{"formula": "Ir(CH2CHCH2)2(CH2CCH2)* dissociation into Ir(CH2CHCH2)2* and CH2CCH2* on Ir(211)", "xc": "harmonic transition-state theory on RPBE//rev-vdW-DF2", "log10 kf(200 °C) in s⁻¹": 13.0, "log10 kf(300 °C) in s⁻¹": 13.1, "log10 kf(400 °C) in s⁻¹": 13.1, "300 °C reverse rate constant per site at unit coverages, log10(k/s⁻¹)": 7.0}
{"formula": "MoOBr* → MoBr* + O* on Mo(111)", "xc": "harmonic transition-state theory on r2SCAN+rVV10//rev-vdW-DF2", "remark": "the same calculation in rev-vdW-DF2 missed its lab check on barriers", "log10 kf(200 °C) in s⁻¹": 4.2, "log10 kf(300 °C) in s⁻¹": 5.7, "log10 kf(400 °C) in s⁻¹": 6.8, "300 °C reverse rate constant per site at unit coverages, log10(k/s⁻¹)": 6.6}